Simulation summary

We ran r²SCAN+rVV10 on BaSrGe₄As₄ (No. 10) and found that its avg. NN distance at the As site (3 neighbors) is 2.617 angstrom.